First-principles data

Compound & Symmetry & Case & Theory & Remark & Result & measured \\
\hline
Sr₃VSi₂O₈ & P3̄m1, No. 164 & - & DFT-PBEsol & - & highest spin magnetic moment among all atomic sites 2.228 μB & - \\
Zr₈C₃N₂ & C2/m, No. 12 & neutral vacant carbon site (Vac_C) (site 1 of 2), relative to the pure elements, supercell of 26 atoms & MACE-MPA-0 (machine-learned potential) & - & defect formation energy 1.98 eV & - \\
GaAl₃InBP₆ & Cm, No. 8 & - & DFT-r2SCAN & - & directionally averaged hole effective mass (harmonic mean) 0.412 m_e & - \\
RhSn₂ & - & slab model of the (101) surface, thickness ~11 Å, Pb replacing the outermost Sn atoms & HSEsol & - & work function φ 4.22 eV & - \\
Ta₃Nb₈ (001) & C2/m, No. 12 & d_slab = 12.4 Å & DFT-r2SCAN & - & electronic DOS in a window of about ±0.2 eV centered on the Fermi energy 1.246 states/eV per atom & - \\
ordered KPbAs₀.₅Sb₀.₅ & P3m1, No. 156 & bismuth substitutional on antimony (Bi_Sb), 1/4 substitution & DFT-PBEsol & - & substitutional energy 0.21 eV & - \\
Ni6AuCu2Sn3 & I4/mmm & neutral H interstitial, 24-atom cell, from the pure elements & DFT (LDA) & doubtful: it includes the strain energy of another functional's geometry & defect formation energy 0.07 eV & - \\
cinnabar (HgS) & P3₂21, No. 154 & tellurium substitutional on sulfur (Te_S), 1/12 substitution & DFT (LDA) & - & computed largest gap near EF 1.111 eV; computed energy of the lowest unoccupied state relative to the highest occupied state 1.111 eV & undoped HgS (P3121): band gap 2.0 eV (red form) \\
Mg₃La₃Au₂In (101̄0) & P6̄2m, No. 189 & d_slab = 19.6 Å & r²SCAN+SOC & doubtful: it includes the strain energy of another functional's geometry & surface energy 1.04 J/m2 & - \\
ordered In₀.₆Al₀.₄P₀.₆Sb₀.₄ & Cm, No. 8 & - & DFT-PBEsol & - & wavenumber of the lowest-lying optical phonon at the Brillouin zone centre (negative if imaginary) 34.97 1/cm & - \\
SrScAgSSe₂ & Cmcm, No. 63 & neutral lithium interstitial (Liᵢ), 36-atom supercell & DFT-PBEsol & - & computed largest gap near EF 0.976 eV; computed energy of the lowest unoccupied state relative to the highest occupied state 0.000 eV & - \\
RuCu₃Al₄ & P4/mmm, No. 123 & neutral vacant copper site (Vac_Cu) (site 2 of 3), relative to the pure elements, supercell of 32 atoms & DFT-r2SCAN & - & defect formation energy 0.45 eV & - \\
ordered ZrSe₀.₇₅Te₁.₂₅ & Pm, No. 6 & 2D sheet, 1 monolayer & r²SCAN+D3(BJ) & - & cleavage energy 0.35 J/m2 & - \\
CaMgNi3O8 & Cm & - & DFT-PBEsol & doubtful & effective mass of electrons 2.00 m_e & - \\
TaMoSi₂C₄ (112̄0) & P3m1, No. 156 & d_slab = 7.8 Å & DFT-r2SCAN & - & computed bandgap 0.00 eV & - \\
Mn₄RhCo₃ (100) & I4/mmm, No. 139 & d_slab = 6.1 Å & r²SCAN+rVV10 & - & surface energy 2.57 J/m2 & - \\